DFT results

| formula | case | theory | remark | result |
|---|---|---|---|---|
| the aqueous cleavage of the Si-H bond of Si(SiH3)2(OH)-H (a cluster model of silicon) by OH⁻ | 3 further explicit waters, etchant at 1 mol/L, an alternative to the lowest path found, associative path | ωB97M-V/SMD//B3LYP-D4 | this method missed its lab check; rough, as a constrained structure stands in for a saddle | largest free energy barrier at 25 °C measured from the reactants or any preceding minimum 51.7 kJ mol⁻¹ |
| the aqueous cleavage of the Si-O bond of Si(OH)3-OGa(OH)2(H2O) (a cluster model of a silicate of Ga) by HF with H3O⁺ | 3 further explicit waters, etchant at 1 mol/L, its parts already together, an alternative to the lowest path found, associative path | LC-ωPBE-D3(BJ)/SMD//B3LYP-D4 | this method missed its lab check; the metal has fewer neighbors than in many solids, so may react far more easily than its film; the metal may hold too few waters; forms with a further bridge, which can be much lower, were left out | largest free energy barrier at 25 °C measured from the reactants or any preceding minimum 62.9 kJ mol⁻¹ |
| the aqueous oxidation of the Si-Sn bond of SiH2(OH)-SnH3 (a cluster model of SiGeSn) by HO2⁻ | 3 further explicit waters, etchant at 1 mol/L, multistep oxidation | ωB97M-V/SMD//B3LYP-D4 | this method missed its lab check | largest free energy barrier at 25 °C measured from the reactants or any preceding minimum 31.7 kJ mol⁻¹; lg(k/s⁻¹) per bond from Eyring theory at 25 °C and c(etchant) = 1 mol/L 7.2; Eyring log(k_2/M⁻¹ s⁻¹) per bond at 25 °C and infinite dilution 9.6 |
| the aqueous cleavage of the Ge-Ge bond of Ge(OH)3-GeH3 (a cluster model of germanium) by acid hydrolysis with H3O⁺ | 3 further explicit waters, etchant at 1 mol/L, an alternative to the lowest path found, direct path with no adduct | ωB97M-V/SMD//B3LYP-D4 | this method missed its lab check; probably too high, as the hydronium must stay beside the bond; ωB97M-V's barriers for Ge and SiGe are far above those from measured etch rates | largest free energy barrier at 25 °C measured from the reactants or any preceding minimum 208.8 kJ mol⁻¹ |
| aqueous HF etching step breaking the Si-O bond of Si(CH₂Cl)(CH₃)₂-OSiH₃ (silylated oxide or low-k film cluster model) | 3 additional explicit water molecules, 1 M etchant, associative mechanism | ωB97M-V/C-PCM//B3LYP-D4 | this method missed its lab check | largest free energy barrier at 25 °C measured from the reactants or any preceding minimum 116.7 kJ mol⁻¹; lg(k/s⁻¹) per bond from Eyring theory at 25 °C and c(etchant) = 1 mol/L -7.7 |
| HF-mediated oxidation of the Ge-H linkage of cluster Ge(SiH₃)₃-H (SiGe model) by peracetic acid in H2O | 3 additional explicit water molecules, 1 M preassociated etchant, single-step oxidation | ωB97M-V/C-PCM//B3LYP-D4 | this method missed its lab check; B3LYP-D4 and ωB97M-V disagree, so the saddle may be misplaced; probably too high, as this functional overestimates saddles with a long O-O bond; ωB97M-V's barriers for Ge and SiGe are far above those from measured etch rates | largest free energy barrier at 25 °C measured from the reactants or any preceding minimum 137.4 kJ mol⁻¹; log10 of the Eyring rate constant per bond (s⁻¹) at 25 °C and 1 M preassociated etchant -11.3 |
| aqueous SiF₃-OSiH₃ + OH⁻ reaction (Si–O cleavage, SiO₂ cluster model) | no explicit water beyond the model, etchant concentration 1 mol·L⁻¹, associative mechanism | ωB97M-V/C-PCM//B3LYP-D4 | this method missed its lab check; with so few waters the barrier may be far off | largest free energy barrier at 25 °C measured from the reactants or any preceding minimum 94.2 kJ mol⁻¹; lg(k/s⁻¹) per bond from Eyring theory at 25 °C and c(etchant) = 1 mol/L -3.7 |
| F⁻-mediated splitting of GeH₂(SiH₃)-SiH₃ (SiGe model cluster) at its Ge–Si bond under aqueous conditions | without additional explicit water molecules, etchant 1 mol L⁻¹, direct path (no adduct) | r²SCAN-D4/SMD//B3LYP-D4 | this method missed its lab check; rough, as its top isn't a saddle; with so few waters the barrier may be far off; ωB97M-V's barriers for Ge and SiGe are far above those from measured etch rates | largest free energy barrier at 25 °C measured from the reactants or any preceding minimum 96.5 kJ mol⁻¹; lg(k/s⁻¹) per bond from Eyring theory at 25 °C and c(etchant) = 1 mol/L -4.1 |
| aq. HO₂⁻ oxidation of Ga(OH)₂(H₂O)-PH₂ (Ga-P bond, cluster model for GaP) | extra explicit H2O: 3, etchant: 1 mol/L, reaction type: multistep oxidation | r²SCAN-D4/SMD//B3LYP-D4 | this method missed its lab check; the metal has fewer neighbors than in many solids, so may react far more easily than its film; the metal may hold too few waters; ωB97M-V's barriers on metals are below measured ones | largest free energy barrier at 25 °C measured from the reactants or any preceding minimum 63.9 kJ mol⁻¹; lg(k/s⁻¹) per bond from Eyring theory at 25 °C and c(etchant) = 1 mol/L 1.6 |
| aqueous Zr(OH)₃-OZr(OH)₃ + HF₂⁻ reaction (Zr–O cleavage, ZrO₂ cluster model) | 3 additional explicit water molecules, 1 M etchant, alternative to the lowest pathway found, incoming group binds to the metal first | r²SCAN-D4/SMD//B3LYP-D4 | this method missed its lab check; the metal has fewer neighbors than in many solids, so may react far more easily than its film; the metal may hold too few waters; ωB97M-V's barriers on metals are below measured ones; forms with a further bridge, which can be much lower, were left out | largest free energy barrier at 25 °C measured from the reactants or any preceding minimum 42.8 kJ mol⁻¹ |
| the aqueous oxidation of the Si-H bond of Si(SiH3)(SnH3)(OH)-H (a cluster model of SiGeSn) by peracetic acid | 3 further explicit waters, etchant at 1 mol/L, multistep oxidation | LC-ωPBE-D3(BJ)/SMD//B3LYP-D4 | this method missed its lab check | largest free energy barrier at 25 °C measured from the reactants or any preceding minimum 115.3 kJ mol⁻¹; lg(k/s⁻¹) per bond from Eyring theory at 25 °C and c(etchant) = 1 mol/L -7.4 |
| OH⁻-mediated Si–N bond breaking in the Si(NH₂)₂F-NHSiH₃ cluster model of silicon nitride in water | with 6 extra explicit water molecules and 1 M etchant, via an associative route other than the lowest route identified | LC-ωPBE-D3(BJ)/SMD//B3LYP-D4 | this method missed its lab check; ωB97M-V's Si-N barriers are far below those from measured etch rates | largest free energy barrier at 25 °C measured from the reactants or any preceding minimum 48.2 kJ mol⁻¹ |
| aqueous cleavage of the Si-O bond of Si(OH)3-OAl(OH)3⁻ (a cluster model of a silicate of Al) by F⁻ | 3 additional explicit water molecules, 1 M etchant, associative mechanism | LC-ωPBE-D3(BJ)/SMD//B3LYP-D4 | this method missed its lab check; continuum solvation is poor at so high a charge; the metal has fewer neighbors than in many solids, so may react far more easily than its film; the metal may hold too few waters; forms with a further bridge, which can be much lower, were left out | largest free energy barrier at 25 °C measured from the reactants or any preceding minimum 101.3 kJ mol⁻¹; lg(k/s⁻¹) per bond from Eyring theory at 25 °C and c(etchant) = 1 mol/L -5.0 |
| aqueous cleavage of the Si-H bond of Si(OH)-H on an edge of a ten-atom cage cut from silicon and capped with H, as on a (100) face (a cluster model of silicon) by F⁻ with NH4⁺ | 3 extra explicit H2O, [preassociated etchant] = 1 M, associative mechanism | r²SCAN-D4/SMD//B3LYP-D4 | this method missed its lab check | largest free energy barrier at 25 °C measured from the reactants or any preceding minimum 57.4 kJ mol⁻¹; log10 of the Eyring rate constant per bond (s⁻¹) at 25 °C and 1 M preassociated etchant 2.7 |
| the aqueous cleavage of the Si-N bond of Si(OSiH3)2(NH2)-NHSiH3 (a cluster model of silicon oxynitride) by F⁻ with NH4⁺ | 3 further explicit waters, etchant at 1 mol/L, its parts already together, associative path | LC-ωPBE-D3(BJ)/SMD//B3LYP-D4 | this method missed its lab check; ωB97M-V's Si-N barriers are far below those from measured etch rates | largest free energy barrier at 25 °C measured from the reactants or any preceding minimum 46.4 kJ mol⁻¹; log10 of the Eyring rate constant per bond (s⁻¹) at 25 °C and 1 M preassociated etchant 4.7 |
| Si–Si bond cleavage in the silicon cluster model SiH(SiH₃)(OH)-SiH₃ by HF and H₃O⁺ in aqueous solution | 3 extra explicit H2O, [preassociated etchant] = 1 M, associative mechanism | PBE0-D3(BJ)/SMD//B3LYP-D4 | this method missed its lab check | largest free energy barrier at 25 °C measured from the reactants or any preceding minimum 111.3 kJ mol⁻¹; log10 of the Eyring rate constant per bond (s⁻¹) at 25 °C and 1 M preassociated etchant -6.7 |
| Si-O bond cleavage of cluster Si(CH₂CH₂CF₃)(OH)₂-OSiH₃ (modelling a low-k film or a silane monolayer) by aqueous H₃PO₄ | 3 additional explicit water molecules, 1 M etchant, associative mechanism, second alternative to the lowest pathway found | PBE0-D3(BJ)/SMD//B3LYP-D4 | this method missed its lab check | largest free energy barrier at 25 °C measured from the reactants or any preceding minimum 83.4 kJ mol⁻¹ |
| HF attack on the germanium model cluster Ge(GeH₃)(OH)₂-GeH₃ with Ge–Ge bond rupture in aqueous solution | without additional explicit water molecules, etchant 1 mol L⁻¹, direct path (no adduct) | LC-ωPBE-D3(BJ)/SMD//B3LYP-D4 | this method missed its lab check; ωB97M-V's barriers for Ge and SiGe are far above those from measured etch rates | largest free energy barrier at 25 °C measured from the reactants or any preceding minimum 183.9 kJ mol⁻¹; lg(k/s⁻¹) per bond from Eyring theory at 25 °C and c(etchant) = 1 mol/L -19.4 |
| aqueous Si(OSiH₃)(OH)₂-OSiH₃ + HF₂⁻ reaction (Si–O cleavage, SiO₂ cluster model) | 6 additional explicit water molecules, 1 M etchant, associative mechanism | r²SCAN-D4/SMD//B3LYP-D4 | this method missed its lab check | largest free energy barrier at 25 °C measured from the reactants or any preceding minimum 35.1 kJ mol⁻¹; lg(k/s⁻¹) per bond from Eyring theory at 25 °C and c(etchant) = 1 mol/L 6.6 |
| the aqueous cleavage of the Si-N bond of SiF3-NHBH2 (a cluster model of SiBN) by OH⁻ | 3 further explicit waters, etchant at 1 mol/L, an alternative to the lowest path found, associative path | r²SCAN-D4/SMD//B3LYP-D4 | this method missed its lab check; ωB97M-V's Si-N barriers are far below those from measured etch rates | largest free energy barrier at 25 °C measured from the reactants or any preceding minimum 83.5 kJ mol⁻¹ |
| aqueous cleavage of the Si-Si bond of SiH-Si at a corner of a ten-atom cage cut from silicon and capped with H, as on a (111) face (a cluster model of silicon) by HF with H3O⁺ | 3 extra explicit H2O, [preassociated etchant] = 1 M, direct route, no adduct | ωB97M-V/C-PCM//B3LYP-D4 | this method missed its lab check | largest free energy barrier at 25 °C measured from the reactants or any preceding minimum 175.8 kJ mol⁻¹; log10 of the Eyring rate constant per bond (s⁻¹) at 25 °C and 1 M preassociated etchant -18.0 |
| aqueous-phase rupture of the Si–O linkage by the HF/H₃O⁺ pair in aluminum silicate modeled as the cluster SiF₃-OAl(OH)₂(H₂O) | 3 extra explicit H2O, [preassociated etchant] = 1 M, associative mechanism | r²SCAN-D4/SMD//B3LYP-D4 | this method missed its lab check; the metal has fewer neighbors than in many solids, so may react far more easily than its film; the metal may hold too few waters; forms with a further bridge, which can be much lower, were left out | largest free energy barrier at 25 °C measured from the reactants or any preceding minimum 50.2 kJ mol⁻¹; log10 of the Eyring rate constant per bond (s⁻¹) at 25 °C and 1 M preassociated etchant 4.0 |
| Si–N bond-breaking reaction with two HF in aqueous etching of SiCN, modeled by the Si(CH₃)₂(NH₂)-NHSiH₃ cluster | 3 extra explicit H2O, [preassociated etchant] = 1 M, associative mechanism | r²SCAN-D4/SMD//B3LYP-D4 | this method missed its lab check; ωB97M-V's Si-N barriers are far below those from measured etch rates | largest free energy barrier at 25 °C measured from the reactants or any preceding minimum 36.9 kJ mol⁻¹; log10 of the Eyring rate constant per bond (s⁻¹) at 25 °C and 1 M preassociated etchant 6.3 |
| Si–Si bond cleavage by water in the Si cluster model SiF₃-Si(OH)₃ in the aqueous phase | pure water, 3 explicit water molecules added, via the associative pathway | r²SCAN-D4/SMD//B3LYP-D4 | this method missed its lab check | largest free energy barrier at 25 °C measured from the reactants or any preceding minimum 90.5 kJ mol⁻¹; log10(k_Eyring/s⁻¹) per bond at 25 °C in pure water -3.1 |
| aqueous cleavage of the Si-O bond of Si(OH)3-OC(O)CH3 (a cluster model of deposited SiO2) by water | pure water, 3 explicit water molecules added, via the associative pathway | LC-ωPBE-D3(BJ)/SMD//B3LYP-D4 | this method missed its lab check; rough, as its top isn't a saddle | largest free energy barrier at 25 °C measured from the reactants or any preceding minimum 43.5 kJ mol⁻¹; log10(k_Eyring/s⁻¹) per bond at 25 °C in pure water 5.2 |
| aqueous Si–C hydrolysis by H2O in SiC or SiCO modeled as a Si(OH)₃-CH₂SiH₃ cluster | 6 further explicit waters, in pure water, an alternative to the lowest path found, dissociative path | ωB97M-V/C-PCM//B3LYP-D4 | this method missed its lab check; rough, as a constrained structure stands in for a saddle | largest free energy barrier at 25 °C measured from the reactants or any preceding minimum 193.7 kJ mol⁻¹ |
| the aqueous cleavage of the Al-O bond of Al(OH)2(H2O)-OSi(OH)3 (a cluster model of a silicate of Al) by acid hydrolysis with H3O⁺ | 3 further explicit waters, etchant at 1 mol/L, hydrolysis | r²SCAN-D4/SMD//B3LYP-D4 | this method missed its lab check; the metal has fewer neighbors than in many solids, so may react far more easily than its film; the metal may hold too few waters; ωB97M-V's barriers on metals are below measured ones; forms with a further bridge, which can be much lower, were left out | largest free energy barrier at 25 °C measured from the reactants or any preceding minimum 42.8 kJ mol⁻¹; lg(k/s⁻¹) per bond from Eyring theory at 25 °C and c(etchant) = 1 mol/L 5.3 |
| F⁻-mediated splitting of Ge(OH)₃-OGe(OH)₃ (GeO₂ model cluster) at its Ge–O bond under aqueous conditions | 4 additional explicit water molecules, 1 M etchant, associative mechanism | r²SCAN-D4/SMD//B3LYP-D4 | this method missed its lab check | largest free energy barrier at 25 °C measured from the reactants or any preceding minimum 49.3 kJ mol⁻¹; lg(k/s⁻¹) per bond from Eyring theory at 25 °C and c(etchant) = 1 mol/L 4.2 |
| H₃PO₄-assisted aqueous-phase reaction GeH(GeH₃)₂-GeH₃ + H2O (Ge–Ge cleavage, Ge cluster model) | microsolvated by 3 additional H2O, c(etchant) = 1 mol/L, direct path without an adduct | LC-ωPBE-D3(BJ)/SMD//B3LYP-D4 | this method missed its lab check; rough, as its top isn't a saddle; ωB97M-V's barriers for Ge and SiGe are far above those from measured etch rates | largest free energy barrier at 25 °C measured from the reactants or any preceding minimum 197.9 kJ mol⁻¹; lg(k/s⁻¹) per bond from Eyring theory at 25 °C and c(etchant) = 1 mol/L -21.9 |
| HF₂⁻-mediated Si–N bond breaking in the Si(NH₂)₃-NH₂ cluster model of silicon nitride in water | 1 further explicit water, [etchant] = 1 M, associative path, not the lowest found | ωB97M-V/C-PCM//B3LYP-D4 | this method missed its lab check; with so few waters the barrier may be far off; ωB97M-V's Si-N barriers are far below those from measured etch rates | largest free energy barrier at 25 °C measured from the reactants or any preceding minimum 67.8 kJ mol⁻¹ |
| aqueous cleavage of the Si-O bond of Si(OSi(OH)3)F2-OSi(OH)3 (a cluster model of SiO2) by HF2⁻ | with 3 extra explicit water molecules and 1 M etchant, via an associative route other than the lowest route identified | r²SCAN-D4/SMD//B3LYP-D4 | this method missed its lab check; rough, as a constrained structure stands in for a saddle | largest free energy barrier at 25 °C measured from the reactants or any preceding minimum 28.5 kJ mol⁻¹ |
| aqueous cleavage of the Si-P bond in SiH₂(OH)-PH₂ (cluster model of phosphorus-doped silicon) by NH₂O⁻ | 3 additional explicit water molecules, 1 M etchant, associative mechanism | ωB97M-V/SMD//B3LYP-D4 | this method missed its lab check | largest free energy barrier at 25 °C measured from the reactants or any preceding minimum 33.7 kJ mol⁻¹; lg(k/s⁻¹) per bond from Eyring theory at 25 °C and c(etchant) = 1 mol/L 6.9 |